First-principles data

cubic Sc2O3 [Ia-3], on the r2SCAN structure
functional: PBE0
calculated bandgap: 6.45 eV
experimental value: band gap = 5.9 eV (single crystal)